Cu2CdI4 [P-42m]
functional: DFT (PBEsol)
remark: doubtful
mean electronic relative permittivity: 5.928
long-wavelength refractive index (mean over directions): 2.435